Simulation summary

1. otherwise clean AlN(10-10), reaction H2(g) + C2H5* → H* + C2H6(g) (exchange with a surface group; the molecule's H atom bonds to the surface group's C atom, and the rest of the molecule stays on the surface) at a surface Al atom, a neighbouring N bears H, 1.23 nm² cell: transition-state theory on r²SCAN+rVV10 (remark: not checked against measurements) base-10 logarithm of the per-site rate (s⁻¹, per free site) of barrier crossing from the gas at 1 Torr and 1100 °C 1.2, base-10 logarithm of the per-site rate (s⁻¹, per free site) of barrier crossing from the gas at 1 Torr and 1350 °C 1.6, base-10 logarithm of the per-site rate (s⁻¹, per free site) of barrier crossing from the gas at 1 Torr and 1600 °C 1.9
2. GaSb (F-43m), recoiling Ga atom, bonded to 4 Sb, 144-atom cell at 0 K, kicked along [0.27 -0.77 1], 48° from pointing at a bonded neighbour, on a line that passes 1.1 Å from the Ga atom 4.2 Å ahead: r²SCAN molecular dynamics (remark: not checked against measurements) displacement threshold energy Ed for creating a stable defect of any kind 7.24 eV, displacement threshold energy Ed for creating a Frenkel pair of any atom 7.24 eV
3. gas-phase ion-pair formation e⁻ + WO(NMe2) → WO⁻ + NMe2⁺ (rearranged) + e⁻: B2GP-PLYP-D3(BJ)//ωB97X-D3(BJ) (remark: not checked against measurements) Eth (thermochemical, 0 K) 8.49 eV
4. clean MgO(100), ordered monolayer of the phosphonic acid C4H11O3P (R-PO(OH)2 → RPO3H* + H*, R = butyl, H* on a surface anion), 3.25 molecules/nm², 2 per cell: rev-vdW-DF2 (remark: not checked against measurements) reaction energy per molecule relative to the uncoated surface and gas-phase molecules (negative = favorable) -2.54 eV, reaction energy per unit area relative to the uncoated surface and gas-phase molecules (negative = favorable) -8.3 eV/nm²
5. clean Al(111), N atom (in H3N2; bonded to 2 H and N, and to Al of the surface) of the adsorbed product of the step N2H4 → NHNH2* + H* (N2H4 dissociates at a bond to H), surface coverage 0.91 nm⁻²: r²SCAN ΔSCF on r²SCAN+rVV10 geometries (remark: its lab check passed, but had no case like this; the product may have lower forms) N 1s core-level binding energy relative to EF (calibrated against one experimental peak) 401.07 eV
6. amorphous In-Ga-Zn oxide (In:Ga:Zn = 1:3:2), Ga atom (with a share of the trapped electrons; neighbours O at 1.89, 1.89 and 1.91 Å; nearest metal Ga at 2.38 Å; 1.74 Å from the defect) at an O vacancy holding one H (charge -1; as H on metal; the missing O was bonded to 2 Ga and 1 Zn; nearest metals Ga at 1.5 Å, Ga at 1.7 Å, Zn at 2.3 Å, Ga at 3.2 Å and Ga at 3.3 Å): HSE06 on r²SCAN geometries (remark: such values missed their lab check; a learned potential made the glass; metals trap two of the electrons, and in HSE06 such forms are almost never as stable as charge +1) C_Q (e²qQ/h) of ⁷¹Ga -25.5 MHz, ηQ 0.22
7. hydroxylated wurtzite ZnO(0001) (5.6 bridging OH/nm²), N atom (in C3H10NOSn; bonded to 2 C and Sn, and to Zn of the surface) of the adsorbed product of the step O-SnMe(NMe2)2* + H2O → O-SnMe(NMe2)(OH)* + HNMe2 (earlier: SnMe(NMe2)3 binds at O-H and loses NMe2 as HNMe2), surface coverage 0.92 nm⁻²: PBEsol ΔSCF on r²SCAN+rVV10 geometries (remark: its lab check passed, but had no case like this; the slab has an unscreened polarization field; the slab's own field lowers the top's lines by roughly 0.2 eV against the substrate's; the product may have lower forms) binding energy Eb of the nitrogen 1s level with respect to the vacuum level of the surface without adsorbates (calibrated to one measured line) 401.95 eV
8. alpha-aluminum oxide, vacancy-C pair (V_Al–C_Al), charge +1, spin 3/2, about C1 symmetry, nucleus: O with 4 Al at 1.87 to 2.01 Å, 10.32 Å from the atom with the most spin: HSE06 (remark: a state with opposed spins is lower; the ground state is unsure) ¹⁷O hyperfine coupling (Axx + Ayy + Azz)/3 -8.77 MHz, A_dip(¹⁷O) (A∥ = A_iso + 2A_dip) -7.64 MHz, quadrupolar coupling constant χ of oxygen-17 3.20 MHz, quadrupolar asymmetry parameter ηQ 0.62, site spin magnetisation (Voronoi-cell integration) 0.130 electrons, spin-up minus spin-down s occupation in the atom's PAW sphere 0.004 electrons
9. amorphous In-Ga oxide (In:Ga = 1:1), O atom (bonded to 2 In and 1 Ga; 3.31 Å from the defect) at an O vacancy with one H 3.4 Å away (charge -1; as H on metal; the missing O was bonded to 3 In and 1 Ga; the metals nearest to the vacant site are In at 1.5 Å, In at 2.0 Å, Ga at 2.2 Å, In at 3.3 Å and Ga at 3.6 Å): LAK on r²SCAN geometries (remark: such values missed their lab check; a learned potential made the glass; metals trap two of the electrons, and in HSE06 such forms are almost never as stable as charge +1) electric quadrupole coupling constant C_Q of the O-17 nucleus 4.42 MHz
10. HZO (Pc), Ta-Sr pair (Ta_Hf–Sr_Hf), polar orthorhombic phase, Hf and Zr in alternate (001) planes, charge -2, spin 1/2, about C1 symmetry, nucleus: Hf with 7 O at 2.03 to 2.26 Å, 3.75 Å from the atom with the most spin: r²SCAN on HSE06 geometries (remark: hardly checked against measurements for such a metal; the isotropic part lacks core polarization) isotropic component of the ¹⁷⁷Hf hyperfine tensor 1.96 MHz, ¹⁷⁷Hf dipolar HFC A_dip (A∥ = A_iso + 2A_dip) 0.40 MHz
11. a shorted capacitor of polar (Pca21) HfO2 (111) between Pd(111) electrodes, 6 cation planes thick, fcc Pd strained to fit the film, abrupt single-domain model, polarization counted from cubic fluorite: TASK on r²SCAN+rVV10 geometries (remark: not checked against measurements) Ez in the film (+z along the out-of-plane polarization) -1.2 MV/cm
12. monoclinic HfO2 (P21/c), In on Hf's site next to N on O's site, charge +3, spin 1/2, on the O site with 3 Hf at a mean 2.08 Å, about C1 symmetry, nucleus: Hf with 7 O at 2.03 to 2.31 Å, 3.1 Å from the atom with the most spin: r²SCAN on HSE06 geometries (remark: the isotropic part lacks core polarization) isotropic component of the ¹⁷⁷Hf hyperfine tensor 23.1 MHz, ¹⁷⁷Hf dipolar HFC A_dip (A∥ = A_iso + 2A_dip) 1.98 MHz
13. ZrO₂ (polar orthorhombic Pca2₁) doped with Nd on 6.25% of the cation sublattice and charge-balanced by vacancies on 1.56% of O sites, (001) film with εxx = εyy = 0% in the film plane, one Zr₃₀Nd₂O₆₃ SQS supercell, homogeneous reversal via space group Pbcm, O atoms traversing the cation planes: PBEsol (remark: not checked against measurements) energy barrier to polarisation reversal, ΔEb 130.6 meV per formula unit, energy difference between the reversed and initial states at fixed dopant positions 3.7 meV per formula unit, ½ΔP on switching, c-axis component 66.2 μC/cm2
14. V_O+H near the interface of the HfO₂/SiO₂/Si(001) stack, 0.1 Å into amorphous SiO₂ from interface 1, the upper Si(001) face against SiO₂: TASK (remark: one site in one model; a metastable level in HSE06; the same calculation in HSE06 missed its lab check) E(+1/0) − EV, with EV of Si 0.77 eV, E(0/-1) − EV, with EV of Si 0.46 eV
15. AlAs₄In₃ (P-43m), Ag substituting for Al (Ag_Al), chemically ordered alloy: r²SCAN+rVV10 (remark: the spin is unsure) unpaired-electron count n_unp at a net charge of -1 1, unpaired-electron count n_unp at a net charge of -2 0.0, m_loc(Ag), q = -1, PAW-sphere projection 0.12 Bohr magnetons
16. WS₂ multilayer of 6 layers in AbA CaC AbA CaC AbA BcB order, bottom-up stacking notation, uppercase anions: optB86b-vdW (remark: not checked against measurements) ⟨φ⟩_2 − ⟨φ⟩_1 (layer averages of the electrostatic potential at the atoms, numbered from the lowest layer) 64.0 mV, ⟨φ⟩_3 − ⟨φ⟩_2 (layer averages of the electrostatic potential at the atoms, numbered from the lowest layer) -56.4 mV, ⟨φ⟩_4 − ⟨φ⟩_3 (layer averages of the electrostatic potential at the atoms, numbered from the lowest layer) 56.5 mV, ⟨φ⟩_5 − ⟨φ⟩_4 (layer averages of the electrostatic potential at the atoms, numbered from the lowest layer) -57.4 mV, ⟨φ⟩_6 − ⟨φ⟩_5 (layer averages of the electrostatic potential at the atoms, numbered from the lowest layer) -64.4 mV
17. Co_Ti substitutional defect at the (131) twin boundary in C54-type TiSi₂, substituting on the most compressed Ti site, one solute atom per 0.73 nm², with a the shortest axis and c the longest: r2SCAN (remark: not checked against measurements) segregation energy E_seg (zero: solute substituting in bulk TiSi₂, negative: bound) 0.22 eV
18. Y-doped GaSb (F-43m, 5.5×10²⁰ cm⁻³, 3.12% of Ga sites substituted), periodic neutral dopants, r2SCAN+rVV10 lattice of the undoped material, dopant site symmetry 3m, SOC not included: TASK on r²SCAN geometries (remark: the same calculation in HSE06 missed its lab check; another form is close in energy, and other methods may prefer it; other states lie between the host-like edges) computed change in the gap between the host-like VBM and CBM on doping 0.013 eV
19. α-cristobalite SiO₂(101) surface with 4.9 single silanol groups per nm², band of the bend of OH bonded to Si (mixed with the Si-O stretch of OH bonded to Si; 2 modes per cell) at the reacting site before the step O-SiMe3* + MgCp2 → O-Mg(C5H5)* + Si(C5H5)Me3 (earlier: SiMe3(NMe2) binds at O-H and loses NMe2 as HNMe2), cell area 1.6 nm²: r²SCAN+rVV10 (remark: such values missed their lab check in r2SCAN+rVV10) harmonic wavenumber of the lowest mode in the band 889 cm-1, highest harmonic frequency in the band 902 cm-1, vibrational wavenumber (harmonic, probing field normal to the surface) 902 cm-1, ω_harm (E ∥ surface) 897 cm-1
20. thermal ALD of CuAl2 on Al/Cu-terminated θ-CuAl2(101) from Cu(acac)2, then AlI3, then H2, doses: 10 Pa for 2 s then 100 Pa for 10 s then 100 Pa for 10 s, with 5 s purges, acac: acetylacetonate: a mean-field microkinetic model on optB88-vdW//rev-vdW-DF2 (worse than guessing on published processes) (remark: this model missed its lab check; growth from the precursor alone may be false; the precursor already loosens a ligand as it lands; the model has no sink for the precursor's carbon, so any that stays limits growth; saturation is unsure, as dense layers rebuild the surface; no growth of CuAl2; that may be false, as this functional puts deposition too far uphill) net areal density of Al atoms added per cycle at 400 °C -0.014 atoms/nm², net areal density of Cu atoms added per cycle at 400 °C -0.0069 atoms/nm²
21. the aqueous conversion of [Cr(C3H2O4)(OH)(H2O)3] (octahedral, quartet, ligand bound by 2 carboxyl O) to [Cr(C3H2O4)(OH)(H2O)4] (octahedral, quartet, ligand bound by 1 carboxyl O), balanced by liquid water; ligand, in any protonation state: malonate: LC-ωPBE-D3(BJ)/SMD//B3LYP-D4 with no outer waters (remark: not checked against measurements) standard Gibbs free energy change at 25 °C 39.8 kJ/mol
22. hydroxylated β-Ga₂O₃(010) surface with 5.8 terminal and 5.8 bridging OH groups per nm², F atom (in F5W; bonded to W) of the adsorbed product of the step O-H* + WF6 → O-WF5* + HF, surface coverage 0.73 nm⁻²: r²SCAN+rVV10 (remark: the product may have lower forms) bond length d(F-W) 1.89 Å, vertical offset Δz from the highest non-H atom of the pre-adsorption surface 2.3 Å
23. Ti-doped β-Ga₂O₃ (C2/m, 1.67% of Ga sites substituted, 6.3×10²⁰ cm⁻³), neutral impurity under periodic boundary conditions, site surrounded by 6 O, cell held at the undoped r2SCAN lattice, without spin-orbit coupling: r2SCAN (remark: not checked against measurements; one dopant per cell can't show mixed charge states; dopant states pin the Fermi level, so the carrier count is an estimate) free-electron-to-donor ratio n/ND 0.19
24. reaction Al(N(CH3)2)I2* → Al(N(CH3)2)I* + I* on Al/Cu-terminated η2-CuAl(001) (axes b < c < a): harmonic transition-state theory on RPBE//rev-vdW-DF2 log10 of the forward rate coefficient in s⁻¹ at 200 °C 9.4, log10 of the forward rate coefficient in s⁻¹ at 300 °C 10.0, log10 of the forward rate coefficient in s⁻¹ at 400 °C 10.4, log10 of the backward rate constant in site⁻¹ s⁻¹ at 300 °C and unit coverages 8.0, log₁₀ of the surface reaction probability per collision from the gas phase at 300 °C 0.0
25. interstitial H at the interfaces of SiO₂ on both polar surfaces of Al₀.₂₅Ga₀.₇₅N, 1.5 Å into a-SiO₂ from interface 1, where SiO₂ meets the metal-polar (0001) face of Al₀.₂₅Ga₀.₇₅N, +1 charge: 1 O neighbour(s), -1 charge: 1 Ga neighbour(s): TASK (remark: one site in one model; shallow levels aren't counted) stable charge state q at EF = EV (Al₀.₂₅Ga₀.₇₅N) 1 e, charge state with the lowest formation energy for EF at the CBM of Al₀.₂₅Ga₀.₇₅N -1 e
26. amorphous Ga-Zn-O with Ga:Zn = 1:1, O atom (bonded to 2 Ga and 2 Zn; 3.39 Å from the defect) at interstitial H (charge +1; as a hydroxyl; nearest metals Ga at 2.4 Å, Zn at 2.4 Å, Ga at 2.7 Å, Ga at 2.7 Å and Zn at 2.9 Å): LAK on r²SCAN geometries (remark: such values missed their lab check; a learned potential made the glass; includes a lasting rearrangement of the glass) electric quadrupole coupling constant C_Q of the O-17 nucleus 2.53 MHz
27. amorphous oxide with a metal composition of In:Ga:Zn = 1:1:2, O atom (bonded to 2 Ga and 1 Zn; to 2 Ga without the defect; 3.68 Å from the defect) at interstitial H (charge +1; as a hydroxyl; nearest metals Ga at 2.5 Å, In at 2.7 Å, Zn at 2.7 Å, Zn at 2.7 Å and Zn at 2.9 Å): HSE06 on r²SCAN geometries (remark: such values missed their lab check; a learned potential made the glass) electric quadrupole coupling constant C_Q of the O-17 nucleus 5.79 MHz
28. elementary step SiH₃N(CH₃)₂* → N(CH₃)₂* + SiH₃* over the Si termination of NbSi₂(10-12) in the presence of preadsorbed iodine (5.2 atoms/nm²), surface cell area 1.53 nm²: harmonic transition-state theory on RPBE//rev-vdW-DF2 (remark: an adsorbed state may be short-lived; the layer rearranges into a higher form than its reference, and a lower one may exist; may be too fast, as any rise to the separated fragments isn't counted; further bonds break past the saddle; the reactant is unbound in this method, so this means little) log10 of the forward rate coefficient in s⁻¹ at 200 °C -1.3, log10 of the forward rate coefficient in s⁻¹ at 300 °C 1.0, log10 of the forward rate coefficient in s⁻¹ at 400 °C 2.6
29. CdTe (F-43m) with N on 3.12% of the Te sites (4.5×10²⁰ cm⁻³), periodic array of neutral dopants, at the undoped r2SCAN+rVV10 lattice, no spin-orbit coupling: TASK on r²SCAN geometries (remark: not checked against measurements) Fermi level position below the valence band maximum of the undoped host at the same hole concentration with a jellium background 0.127 eV
30. reactant complex of the gas-phase ligand exchange Ru(MeCp)2 + AlCl3 → Ru(MeCp)Cl + Al(MeCp)Cl2, multiplicity: singlet: PBE0-D3(BJ)//ωB97X-D3(BJ) (remark: not checked against measurements) ΔH(298 K) relative to separated reactants -73.7 kJ/mol
31. CNH* dissociation into NH* and C* on the Al-terminated NiAl(100) surface: r²SCAN+rVV10//rev-vdW-DF2 (remark: not checked against measurements) reaction energy relative to isolated adsorbed species, without coadsorbate interactions -0.81 eV
32. B-Nb2O5 (C2/c), interstitial K: r²SCAN with HSE06 band edges (remark: a lower state may be missing; a further charge may be stable) most positive stable charge state 1 e, lowest thermodynamically stable charge state 0.00 e